Computed values

r²SCAN+rVV10 predicts that the reaction HfCp(NMe2)3 → C11H22HfN3* + H* (by C-H scission; HfCp(NMe2)3 = (cyclopentadienyl)tris(dimethylamido)hafnium) at a full inhibitor layer of 3-hexyne (bound by hexyne → C6H9* + ½ H2; 3.4 per nm²) on pristine W(110) (in-plane cell area 1.48 nm²) (remark: not checked against measurements) has an ETS relative to the separated reactants of 1.83 eV, an activation barrier from the adsorbed state of 2.66 eV and a shift of the transition-state energy by the inhibitor, inhibited less uninhibited surface, each at its best site of 5.05 eV.

optB88-vdW//r²SCAN+rVV10 predicts that the reaction [C4H9S]* + Hf(NMe2)4 → NMe2* + [C4H9S]Hf(NMe2)3 (Hf(NMe2)4 = tetrakis(dimethylamido)hafnium) at a full inhibitor layer of butanethiol (bound by BuSH → C4H9S* + ½ H2; 5.9 per nm²), less one molecule per cell, on pristine Mo(110) (in-plane cell area 1.54 nm²) (remark: not checked against measurements; from a constrained structure, not a true saddle) has an ETS relative to the separated reactants of 4.47 eV and an activation barrier from the adsorbed state of 5.27 eV.

ωB97M-V//r²SCAN+rVV10 gives the reaction [C4H9O3P]H* + Ru(EtCp)2 → [C4H9O3P]Ru(EtCp)* + EtCpH (Ru(EtCp)2 = bis(ethylcyclopentadienyl)ruthenium) at a full inhibitor layer of butylphosphonic acid (bound by BuPO3H2 + OH* → PC4H10O3* + H2O; 3.3 per nm²), less one molecule per cell, on amorphous HfO2 with 6.7 OH/nm² (in-plane cell area 1.19 nm²) (remark: not checked against measurements; from a constrained structure, not a true saddle; one patch of a glass that a learned potential made) an ETS relative to the separated reactants of 1.61 eV and an activation barrier from the adsorbed state of 3.01 eV.

PBE0-D3(BJ) on r²SCAN+rVV10 geometries gives the reaction Si-CH3 + CH3OH → Si-OCH3 + CH4 of one molecule with one Si-CH3 bond in organosilica glass (SiCOH) with Si:CH3 = 3:2 (model composition Si27C18O45H54) (at one 1.84 Å bond picked for a low transition state and for a low product, with the attacked Si bonded to 3 O and 1 C, and the leaving C to 3 H and 1 Si at angles of 109°, 112° and 112° to the bond) (remark: barely checked against measurements; the glass is a bond-switching model; probably about 0.2 eV too low, to judge by coupled cluster on molecules) a barrier height ΔE‡ relative to the infinitely separated molecule and glass of 1.50 eV and an activation energy relative to the molecule's lowest-energy state next to the bond of 2.07 eV.